Ga$_{7}$P$_{3}$Bi$_{3}$Sb in No. 160 / r2SCAN / density: 6.009 g/cm3 / average distance from each atom to its closest neighbor: 2.503 Å / unit cell dimension a: 4.193 Å / length of lattice vector c: 72.38 Å / average of the 4 shortest interatomic distances from the Bi site: 2.670 Å
SnPb$_{4}$Ge$_{5}$ in No. 160 / r2SCAN / density: 6.951 g/cm3 / average distance from each atom to its closest neighbor: 2.719 Å / unit cell dimension a: 4.457 Å / length of lattice vector c: 54.61 Å / average of the 4 shortest interatomic distances from the Pb site: 2.739 Å
SrSiNb$_{2}$O$_{8}$ in No. 12 / HSE06 / density: 4.082 g/cm3 / average distance from each atom to its closest neighbor: 1.841 Å / unit cell dimension a: 8.785 Å / lattice parameter b: 5.637 Å / length of lattice vector c: 7.057 Å / cell angle beta (conventional cell): 90.53 °
NaTlSSe in No. 24 / r2SCAN / density: 4.711 g/cm3 / average distance from each atom to its closest neighbor: 2.635 Å / unit cell dimension a: 6.557 Å / lattice parameter b: 6.692 Å / average of the 4 shortest interatomic distances from the Na site: 2.826 Å
Sc$_{2}$RhZn$_{3}$ in No. 166 / r2SCAN / density: 6.631 g/cm3 / average distance from each atom to its closest neighbor: 2.708 Å / unit cell dimension a: 5.099 Å / length of lattice vector c: 12.98 Å / average of the 6 shortest interatomic distances from the Rh site: 2.616 Å
CaZn$_{3}$O$_{4}$ in No. 215 / r2SCAN / density: 4.798 g/cm3 / average distance from each atom to its closest neighbor: 2.015 Å / unit cell dimension a: 4.701 Å / average of the 4 shortest interatomic distances from the Ca site: 2.187 Å
BaSrLa$_{4}$Cd$_{2}$O$_{10}$ in No. 97 / r2SCAN / density: 6.640 g/cm3 / average distance from each atom to its closest neighbor: 2.293 Å / unit cell dimension a: 6.908 Å / length of lattice vector c: 12.21 Å / average of the 4 shortest interatomic distances from the Cd site: 2.134 Å
LaSeAt in R-3m / r2SCAN+D3(BJ) / density: 6.087 g/cm3 / average distance from each atom to its closest neighbor: 3.124 Å / average distance from Se to its 4 nearest neighbors: 2.960 Å
ZnLaScCd in F-43m / r2SCAN / density: 6.079 g/cm3 / average distance from each atom to its closest neighbor: 3.177 Å / unit cell dimension a: 7.338 Å / average of the 8 shortest interatomic distances from the Zn site: 3.177 Å
ZrCuSn in No. 194 / r2SCAN / density: 8.135 g/cm3 / average distance from each atom to its closest neighbor: 2.729 Å / unit cell dimension a: 4.455 Å / length of lattice vector c: 6.496 Å / shortest interatomic distance involving Sn: 2.572 Å
HfGeO$_{4}$ in No. 47 / r2SCAN / density: 7.868 g/cm3 / average distance from each atom to its closest neighbor: 1.959 Å / unit cell dimension a: 3.056 Å / lattice parameter b: 6.566 Å / length of lattice vector c: 6.629 Å / average of the 6 shortest interatomic distances from the Ge site: 1.965 Å
Cu4GaAl3 in P4/mmm / r2SCAN / density: 6.380 g/cm3 / average distance from each atom to its closest neighbor: 2.584 Å / unit cell dimension a: 4.419 Å / length of lattice vector c: 5.395 Å / average of the 8 shortest interatomic distances from the Cu site: 2.589 Å
ScNbB$_{2}$ in No. 38 / r2SCAN / density: 5.404 g/cm3 / average distance from each atom to its closest neighbor: 2.144 Å / unit cell dimension a: 3.150 Å / lattice parameter b: 3.411 Å / length of lattice vector c: 9.121 Å / average of the 6 shortest interatomic distances from the Nb site: 2.409 Å
HfPdCuSn in F-43m / r2SCAN / density: 11.43 g/cm3 / average distance from each atom to its closest neighbor: 2.804 Å / unit cell dimension a: 6.475 Å / average of the 8 shortest interatomic distances from the Hf site: 2.804 Å
PtNi$_{5}$ in No. 65 / r2SCAN / density: 11.82 g/cm3 / average distance from each atom to its closest neighbor: 2.483 Å / unit cell dimension a: 3.586 Å / lattice parameter b: 10.67 Å / length of lattice vector c: 3.586 Å / average of the 12 shortest interatomic distances from the Pt site: 2.552 Å
Ta2W3Mo in Amm2 / r2SCAN / density: 16.99 g/cm3 / average distance from each atom to its closest neighbor: 2.730 Å / unit cell dimension a: 4.531 Å / lattice parameter b: 3.201 Å / length of lattice vector c: 13.61 Å / average distance from W to its 8 nearest neighbors: 2.767 Å
BaMg$_{4}$Pb$_{2}$Si in No. 123 / r2SCAN / density: 5.178 g/cm3 / average distance from each atom to its closest neighbor: 2.975 Å / unit cell dimension a: 4.774 Å / length of lattice vector c: 9.526 Å / average of the 5 shortest interatomic distances from the Pb site: 2.943 Å
LaRh$_{2}$Si$_{2}$C in No. 139 / r2SCAN / density: 7.034 g/cm3 / average distance from each atom to its closest neighbor: 2.153 Å / unit cell dimension a: 4.028 Å / length of lattice vector c: 12.01 Å / average of the 2 shortest interatomic distances from the C site: 1.787 Å
Lu3TaO7 in C2221 / PBEsol / density: 9.782 g/cm3 / average distance from each atom to its closest neighbor: 2.070 Å / unit cell dimension a: 7.414 Å / lattice parameter b: 10.29 Å / length of lattice vector c: 7.281 Å / mean radius of the first coordination shell around the lutetium site: 2.346 Å
Zr$_{2}$AgAuZn$_{2}$ in No. 38 / r2SCAN / density: 9.670 g/cm3 / average distance from each atom to its closest neighbor: 2.727 Å / average distance from Ag to its 11 nearest neighbors: 2.903 Å / average distance from Au to its 11 nearest neighbors: 2.895 Å
FeGeN$_{2}$ in No. 194 / PBEsol / density: 6.485 g/cm3 / average distance from each atom to its closest neighbor: 1.916 Å / unit cell dimension a: 2.805 Å / length of lattice vector c: 11.76 Å / average of the 6 shortest interatomic distances from the Fe site: 1.916 Å
C15 NbCr$_{2}$, uniaxial strain ε = +0.8% along [001] / r2SCAN / density: 7.901 g/cm3 / average distance from each atom to its closest neighbor: 2.578 Å / shortest Nb–X distance (X in the first shell): 2.860 Å / longest center-to-vertex distance in the Nb coordination polyhedron: 2.996 Å / ⟨ε$_{⊥}$⟩: -0.315 %; vs observed: unstrained NbCr2 (C15, Fd-3m): density 7.7 g/cm³ (298 K)
Rb$_{2}$Mg$_{2}$PSb in No. 99 / r2SCAN / density: 3.391 g/cm3 / average distance from each atom to its closest neighbor: 3.035 Å / unit cell dimension a: 4.687 Å / length of lattice vector c: 8.298 Å / average of the 13 shortest interatomic distances from the Rb site: 3.827 Å
InRuAs in P-62m / r2SCAN / density: 9.212 g/cm3 / average distance from each atom to its closest neighbor: 2.652 Å / unit cell dimension a: 6.946 Å / length of lattice vector c: 3.763 Å / average of the 11 shortest interatomic distances from the In site: 2.971 Å